Calculated properties

Q: What does r²SCAN on a learned potential's geometries give for an extra Cl atom in amorphous Mo2C (mean over cells) (remark: a learned potential made the glass; too high, as those sites weren't relaxed in DFT)?
A: The median of E_site − E_min over the other sites is 3.35 eV.

Task: estimate the r²SCAN on a learned potential's geometries result for a single Cl atom inserted into amorphous Ta75Si25 (mean of the per-cell values) (remark: a learned potential made the glass; too high, as those sites weren't relaxed in DFT).
Answer: median of E_site − E_min over the other sites 1.94 eV